Calculated properties

HSE06 gives hexagonal Y$_{3}$TiO$_{6}$ (space group P-62m, no. 189) a net magnetic moment μ of 0.10 μB per atom. PBEsol predicts that monoclinic Nb$_{2}$MoVO$_{8}$ (space group Pm, no. 6) has a net magnetic moment μ of 0.14 μB per atom.